Calculations on a (11-20)-oriented rhombohedral C2 Si1 Sn1 surface [#160] (6.6 Å film) with DFT (LDA) yield an ionization potential of 5.27 eV.
Calculations on the (11-20) surface of AgAl [R-3m] (13.3 Å film) with r2SCAN+SOC (remark: doubtful: it includes the strain energy of another functional's geometry) yield a surface energy of 0.95 J/m².
Calculations on YIr2Si2 [I4/mmm] with DFT-PBE yield a density of states within about 0.4 eV of the Fermi level of 0.319 states/eV per atom.
Calculations on a neutral Mo vacancy (site 1 of 2) in delta-MoN [P63mc] (32-atom cell, N-rich) with DFT-r2SCAN (remark: doubtful: it includes the strain energy of another functional's geometry) yield a defect formation energy of 0.15 eV.
Calculations on a neutral V_Li center (site 2 of 2) in hexagonal LiO (32-atom cell) with DFT-PBE yield a net spin moment of the cell of 1 μB and a largest spin moment on one atom of 0.111 μB.
Calculations on the (100) surface of MnP-type WP [Pnma] (14.2 Å film) with rSCAN yield a work function of 5.05 eV.
Calculations on the (010) surface of ZnSnAsP [Cc] (4.1 Å film) with DFT-r2SCAN yield a mean distance to the nearest neighbour of 2.387 Å, a distance between the film's outermost nuclei of 2.467 Å and a shortest distance between two atoms of 2.303 Å.
Calculations on a (11-20)-oriented trigonal Al1 As1 Ga1 P1 surface [#156] (9.8 Å film) with DFT (LDA) (remark: doubtful: it includes the strain energy of another functional's geometry) yield a surface energy of 0.83 J/m².